{"compound": "cubic columbium carbide", "space_group": "Fm-3m, No. 225", "system": "titanium diffusion via vacancies, substitutional on the Nb site, paired with V_Nb", "method": "DFT (r2SCAN)", "Bader charge on Ti in the most stable configuration [e]": 1.77, "magnetic moment of the titanium atom in the minimum-energy configuration [μB]": 0, "relaxation volume in the lowest-energy state [Å3]": -5.1, "shortest Ti-C distance in the lowest-energy state [Å]": 2.21}
{"compound": "zinc blende ZnO with Ce on 2.08% of the cation sites and compensating vacancies on 2.08% of the cation sites", "system": "stress-free, one quasi-random Zn46CeO48 cell", "method": "HSE06 on r2SCAN+rVV10 geometries", "remark": "this method missed its lab check", "theoretical Eg (counting any defect levels) [eV]": 2.54}
{"compound": "aqueous Si-O scission with H3PO4 as the etching species (Si(OH)2F-OSi(OH)3 cluster for SiO2)", "system": "associative attack at 1 molar etchant, with 2 more water molecules included explicitly", "method": "B3LYP-D4/C-PCM", "remark": "this method missed its lab check", "Gibbs free energy increase at 25 °C between the two points that define the ωB97M-V barrier [kJ mol⁻¹]": 59.5}
{"compound": "Ga-Zn-O in the amorphous phase (Ga:Zn at. ratio 2:1)", "system": "Ga atom (bonded to 4 O; 3.29 Å from the defect) at an O vacancy with one H 2.6 Å away (charge -1; as H on metal; the missing O was bonded to 3 Ga; the metals nearest to the vacant site are Ga at 1.4 Å, Ga at 1.6 Å, Ga at 2.2 Å, Ga at 3.4 Å and Zn at 3.4 Å)", "method": "HSE06 on r2SCAN geometries", "remark": "such values missed their lab check; a learned potential made the glass; metals trap two of the electrons", "nuclear quadrupole coupling constant C_Q of ⁷¹Ga [MHz]": -12.7}
{"compound": "Bi-doped InSb (F-43m, 2.3×10²⁰ cm⁻³, 1.56% of Sb sites substituted)", "system": "periodic doping, neutral charge state, lattice vectors held at pristine r2SCAN+rVV10 values, SOC off", "method": "TASK on r2SCAN geometries", "remark": "not checked against measurements", "conduction-band velocity normalised to the undoped value, after correction for supercell folding, at the energy to which one electron per dopant would fill the band": 1, "spectral weight of the unfolded conduction band at the hypothetical EF for n = N_dopant [%]": 100, "site-projected CB weight on Bi (at the filling level for 1 electron/dopant) [%]": 1.0, "site-projected conduction-band weight (replaced atom, before doping, at the level reached with one electron per dopant) [%]": 0.8}
{"compound": "gas-phase proton-transfer reaction Al(CH3)I2 + HI → AlI3 + CH4", "method": "transition-state theory with Eckart tunneling on CCSD(T)//ωB97X-D3(BJ)", "remark": "the same calculation in ωB97M-V missed its lab check on rates; its basis overbinds saddles with such heavy atoms, so the barrier is probably too low", "log10 k at 100 °C (high-pressure limit, k in cm³ molecule⁻¹ s⁻¹)": -17.8, "log10 k at 200 °C (high-pressure limit, k in cm³ molecule⁻¹ s⁻¹)": -17.0, "log10 k at 300 °C (high-pressure limit, k in cm³ molecule⁻¹ s⁻¹)": -16.5, "log10 k at 400 °C (high-pressure limit, k in cm³ molecule⁻¹ s⁻¹)": -16.1}
{"compound": "Si diffusion along the symmetrical [1-10] tilt boundary (Σ = 3, (112) boundary plane) in face-centred cubic Cu", "method": "RPBE", "remark": "the same calculation in r2SCAN missed its lab check", "Si_Cu–V_Cu pair migration barrier along [1-10] [eV]": 0.56, "Si_Cu–V_Cu pair migration barrier along [11-1] [eV]": 0.81, "Em(Si_i) along [1-10], interstitial or interstitialcy [eV]": 0.44, "Em(Si_i) along [11-1], interstitial or interstitialcy [eV]": 0.67}
{"compound": "O-site Cl in amorphous In-Zn mixed oxide ([In]:[Zn] = 1:1)", "system": "O site originally coordinated by four In atoms at 2.10, 2.14, 2.17 and 2.18 Å", "method": "HISS", "remark": "a learned potential made the glass; not checked against measurements; one site in one model", "Fermi level, counted upwards from the conduction band minimum, at which the ion takes two electrons and parts into a neutral O vacancy and a distant ion (charge +1) [eV]": 0.33}